* a-InGaZnO4, O atom (bonded to 2 In, 1 Ga and 1 Zn; 2.50 Å from the defect) at an O vacancy holding two H (charge 0; as two H on metals; the missing O was bonded to 2 In, 1 Ga and 1 Zn; nearest metals Ga at 2.1 Å, In at 2.2 Å, Zn at 2.3 Å, In at 2.5 Å and Zn at 3.2 Å): HSE06 on r²SCAN geometries (remark: such values missed their lab check; a learned potential made the glass) oxygen-17 quadrupolar coupling C_Q -1.11 MHz